Q: What does r2SCAN give for Ca2Ni3 (space group Cmce)?
A: The field gradient Vzz (Ca) is -2.31 ×10²¹ V/m², the field gradient's asymmetry (Ca) is 0.64, the quadrupole coupling size (Ca) is 2.28 MHz and the highest NQR line (Ca) is 0.467 MHz.

Q: What does r2SCAN give for Pd2SrBa4 (space group Ima2)?
A: The field gradient Vzz (Sr) is 3.94 ×10²¹ V/m², the field gradient's asymmetry (Sr) is 0.10, the quadrupole coupling size (Sr) is 29.0 MHz and the highest NQR line (Sr) is 4.83 MHz.

Q: What does r2SCAN give for Zn2RhMg (space group P4/mmm)?
A: The field gradient Vzz (Mg) is 1.20 ×10²¹ V/m², the field gradient's asymmetry (Mg) is 0.00, the quadrupole coupling size (Mg) is 5.77 MHz, the highest NQR line (Mg) is 1.73 MHz, the field gradient Vzz (Zn) is 3.78 ×10²¹ V/m² and the field gradient's asymmetry (Zn) is 0.22.

Task: estimate the r2SCAN result for TiMn2Li3Se6 (space group C2/m).
Answer: field gradient Vzz (Mn) -0.04 ×10²¹ V/m², field gradient's asymmetry (Mn) 0.79, quadrupole coupling size (Mn) 0.343 MHz, highest NQR line (Mn) 0.094 MHz, field gradient Vzz (Ti) -0.40 ×10²¹ V/m² and field gradient's asymmetry (Ti) 0.72

Q: What does r2SCAN give for WV2 (space group Fd-3m)?
A: The field gradient Vzz (V) is 1.44 ×10²¹ V/m², the field gradient's asymmetry (V) is 0.00, the quadrupole coupling size (V) is 1.81 MHz, the highest NQR line (V) is 0.389 MHz and the field gradient Vzz (W) is 0.00 ×10²¹ V/m².

Q: What does r2SCAN give for IrCaF5 (space group C2/c)?
A: The field gradient Vzz (Ca) is -2.52 ×10²¹ V/m², the field gradient's asymmetry (Ca) is 0.32, the quadrupole coupling size (Ca) is 2.48 MHz and the highest NQR line (Ca) is 0.527 MHz.

Q: What does r2SCAN give for IrNiTa (space group C2/m)?
A: The field gradient Vzz (Ta) is -4.78 ×10²¹ V/m², the field gradient's asymmetry (Ta) is 0.14, the quadrupole coupling size (Ta) is 366 MHz and the highest NQR line (Ta) is 78.3 MHz.

Task: estimate the r2SCAN result for RbOsO3 (space group P63/mmc).
Answer: field gradient Vzz (Rb) 2.50 ×10²¹ V/m², field gradient's asymmetry (Rb) 0.00, quadrupole coupling size (Rb) 8.07 MHz, highest NQR line (Rb) 4.04 MHz, field gradient Vzz (O) -4.32 ×10²¹ V/m² and field gradient's asymmetry (O) 0.56

Q: What does r2SCAN give for Ga7Ru2La3 (space group Cmmm)?
A: The field gradient Vzz (Ru) is 0.85 ×10²¹ V/m², the field gradient's asymmetry (Ru) is 0.15, the quadrupole coupling size (Ru) is 9.46 MHz and the highest NQR line (Ru) is 2.83 MHz.

Task: estimate the r2SCAN result for NbYO4 (space group C2/m).
Answer: field gradient Vzz (Y) 1.91 ×10²¹ V/m², field gradient's asymmetry (Y) 0.01, field gradient Vzz (Nb) -3.99 ×10²¹ V/m², field gradient's asymmetry (Nb) 0.06, quadrupole coupling size (Nb) 30.9 MHz and highest NQR line (Nb) 5.14 MHz

Task: estimate the r2SCAN result for LaAu2Al2 (space group P4/nmm).
Answer: field gradient Vzz (La) 5.85 ×10²¹ V/m², field gradient's asymmetry (La) 0.00, quadrupole coupling size (La) 29.2 MHz and highest NQR line (La) 6.25 MHz

Task: estimate the r2SCAN result for Ti4AlSe4S4 (space group F-43m).
Answer: field gradient Vzz (Al) 0.00 ×10²¹ V/m², field gradient Vzz (Ti) 1.77 ×10²¹ V/m², field gradient's asymmetry (Ti) 0.00, quadrupole coupling size (Ti) 10.6 MHz, highest NQR line (Ti) 2.26 MHz and field gradient Vzz (Se) 10.5 ×10²¹ V/m²

Q: What does r²SCAN+rVV10 give for Hg3MgBr8 (space group R-3m)?
A: The field gradient Vzz (Mg) is 0.052 ×10²¹ V/m², the field gradient's asymmetry (Mg) is 0.01, the quadrupole coupling size (Mg) is 0.248 MHz and the highest NQR line (Mg) is 0.074 MHz.

Q: What does r2SCAN give for Mg3TiIr4 (space group P4/mmm)?
A: The field gradient Vzz (Ti) is -0.35 ×10²¹ V/m², the field gradient's asymmetry (Ti) is 0.00, the quadrupole coupling size (Ti) is 2.10 MHz and the highest NQR line (Ti) is 0.450 MHz.

Q: What does r2SCAN give for Ti6Fe5Ga (space group Immm)?
A: The field gradient Vzz (Ga) is 0.72 ×10²¹ V/m², the field gradient's asymmetry (Ga) is 0.73, the quadrupole coupling size (Ga) is 2.98 MHz and the highest NQR line (Ga) is 1.62 MHz.

Task: estimate the r2SCAN result for SnVTa (space group I4mm).
Answer: field gradient Vzz (Ta) -4.00 ×10²¹ V/m², field gradient's asymmetry (Ta) 0.00, quadrupole coupling size (Ta) 307 MHz, highest NQR line (Ta) 65.7 MHz, field gradient Vzz (V) -0.97 ×10²¹ V/m² and field gradient's asymmetry (V) 0.00

Task: estimate the r²SCAN+rVV10 result for C8H5NO (space group P2_1/c).
Answer: field gradient Vzz (O) -17.8 ×10²¹ V/m², field gradient's asymmetry (O) 0.36, quadrupole coupling size (O) 11.0 MHz, highest NQR line (O) 3.23 MHz, field gradient Vzz (N) -7.74 ×10²¹ V/m² and field gradient's asymmetry (N) 0.05

Q: What does r2SCAN give for Al4Cr2Hf (space group I4/mmm)?
A: The field gradient Vzz (Hf) is 3.39 ×10²¹ V/m², the field gradient's asymmetry (Hf) is 0.00, the quadrupole coupling size (Hf) is 276 MHz, the highest NQR line (Hf) is 59.2 MHz, the field gradient Vzz (Cr) is -3.03 ×10²¹ V/m² and the field gradient's asymmetry (Cr) is 0.00.

Q: What does r²SCAN+rVV10 give for NaH4PO8S (space group P2_1)?
A: The field gradient Vzz (Na) is 0.81 ×10²¹ V/m², the field gradient's asymmetry (Na) is 0.35, the quadrupole coupling size (Na) is 2.02 MHz, the highest NQR line (Na) is 1.03 MHz, the field gradient Vzz (P) is -3.23 ×10²¹ V/m² and the field gradient's asymmetry (P) is 0.67.

Q: What does r2SCAN give for Nb4CaO11 (space group P6_322)?
A: The field gradient Vzz (Ca) is -0.045 ×10²¹ V/m², the field gradient's asymmetry (Ca) is 0.00, the quadrupole coupling size (Ca) is 0.044 MHz and the highest NQR line (Ca) is 0.009 MHz.

Task: estimate the r2SCAN result for Mn3Cu3Te8 (space group R-3m).
Answer: field gradient Vzz (Mn) 0.46 ×10²¹ V/m², field gradient's asymmetry (Mn) 0.51, quadrupole coupling size (Mn) 3.65 MHz and highest NQR line (Mn) 1.05 MHz

Q: What does r2SCAN give for Y3RuSn3 (space group C2/m)?
A: The field gradient Vzz (Ru) is 4.99 ×10²¹ V/m², the field gradient's asymmetry (Ru) is 0.01, the quadrupole coupling size (Ru) is 55.5 MHz and the highest NQR line (Ru) is 16.6 MHz.

Task: estimate the r2SCAN result for NbNiRuPt (space group Pmmm).
Answer: field gradient Vzz (Nb) 1.64 ×10²¹ V/m², field gradient's asymmetry (Nb) 0.94, quadrupole coupling size (Nb) 12.7 MHz, highest NQR line (Nb) 1.95 MHz, field gradient Vzz (Ni) 2.14 ×10²¹ V/m² and field gradient's asymmetry (Ni) 0.87

Q: What does r2SCAN give for Co21B6Sb2 (space group Fm-3m)?
A: The field gradient Vzz (B) is 0.39 ×10²¹ V/m², the field gradient's asymmetry (B) is 0.00, the quadrupole coupling size (B) is 0.385 MHz, the highest NQR line (B) is 0.193 MHz and the field gradient Vzz (Sb) is 0.00 ×10²¹ V/m².